Calculated properties

r2SCAN gives VCoB8 (P21212) a mass density of 4.39 g/cm^3, an energy above the convex hull of competing phases of 108 meV per atom, an E_coh per atom of 6.08 eV atom⁻¹ and a density of states at the Fermi energy of 0.23 per eV per atom.
r2SCAN predicts that Ta2BC (Cmcm) has a mass density of 14.11 g/cm^3, an energy above the convex hull of competing phases of 46 meV per atom, an E_coh per atom of 8.17 eV atom⁻¹ and a density of states at the Fermi energy of 0.32 per eV per atom.
r2SCAN predicts that Mn4Rh3Pt intermetallic (P4/mmm, no. 123) has a mass density of 10.79 g/cm^3, an energy above the convex hull of competing phases of 15 meV per atom, an E_coh per atom of 4.87 eV atom⁻¹ and a density of states at the Fermi energy of 1.03 per eV per atom.
r2SCAN+rVV10 predicts that GaMoTe2 (gallium molybdenum telluride) (C2/m, no. 12) has a mass density of 5.74 g/cm^3, an energy above the convex hull of competing phases of 55 meV per atom, an E_coh per atom of 3.80 eV atom⁻¹ and a density of states at the Fermi energy of 0.23 per eV per atom.
r2SCAN predicts that CoRh2 intermetallic (Pnma, no. 62) has a mass density of 11.24 g/cm^3, an energy above the convex hull of competing phases of 33 meV per atom, an E_coh per atom of 5.19 eV atom⁻¹ and a density of states at the Fermi energy of 0.80 per eV per atom.
r2SCAN gives CuAuGe (copper gold germanide) (Cmcm, no. 63) a mass density of 11.82 g/cm^3, an energy above the convex hull of competing phases of 179 meV per atom, an E_coh per atom of 3.59 eV atom⁻¹ and a density of states at the Fermi energy of 0.29 per eV per atom.
r2SCAN+rVV10 gives CO4Zr (C2, no. 5) a mass density of 3.79 g/cm^3, an energy above the convex hull of competing phases of 47 meV per atom and an E_coh per atom of 6.73 eV atom⁻¹.
r2SCAN+rVV10 gives Ga2S9 (gallium sulfide) (Aea2, no. 41) a mass density of 2.59 g/cm^3 and an E_coh per atom of 3.38 eV atom⁻¹.
In experiments on NiS2 (Pa-3), the density is 4.45 g/cm³ (vaesite, calculated from X-ray cell). r2SCAN+rVV10 predicts that vaesite (nickel disulfide) has a mass density of 4.49 g/cm^3, an energy above the convex hull of competing phases of -62 meV per atom and an E_coh per atom of 4.15 eV atom⁻¹.
r2SCAN+rVV10 gives BeAlAsTe (Pmn21) a mass density of 4.38 g/cm^3, an energy above the convex hull of competing phases of 16 meV per atom and an E_coh per atom of 3.82 eV atom⁻¹.
r2SCAN+rVV10 gives HgC6As (P3) a mass density of 5.60 g/cm^3, an E_coh per atom of 6.20 eV atom⁻¹ and a density of states at the Fermi energy of 0.069 per eV per atom.
r2SCAN+rVV10 predicts that MgAuInSe2 (P21/m) has a mass density of 7.15 g/cm^3, an energy above the convex hull of competing phases of 47 meV per atom, an E_coh per atom of 3.55 eV atom⁻¹ and a density of states at the Fermi energy of 0.09 per eV per atom.
r2SCAN gives RbKO (R-3m) a mass density of 3.29 g/cm^3 and an E_coh per atom of 2.58 eV atom⁻¹.
r2SCAN predicts that Hf4Mo4N3 (P4/mmm) has a mass density of 12.26 g/cm^3, an E_coh per atom of 6.76 eV atom⁻¹ and a density of states at the Fermi energy of 0.359 per eV per atom.
r2SCAN+rVV10 predicts that AuP5Sb4 (P1, no. 1) has a mass density of 5.63 g/cm^3, an energy above the convex hull of competing phases of 47 meV per atom, an E_coh per atom of 3.26 eV atom⁻¹ and a density of states at the Fermi energy of 0.07 per eV per atom.
r2SCAN predicts that Cr5B (chromium boride) (P-3m1, no. 164) has a mass density of 6.69 g/cm^3, an energy above the convex hull of competing phases of 305 meV per atom, an E_coh per atom of 3.77 eV atom⁻¹ and a density of states at the Fermi energy of 0.12 per eV per atom.